crystal  system  method  shortest H-Ni contact [Å]  Bader charge of the H solute [e]  increase in normal expansion over the pure, solute-free grain boundary [Å]
H interstitial at the (111) twin boundary of MnP-type NiSi  solute coverage 2.63 atoms/nm²  r²SCAN  1.66  -0.19  0.08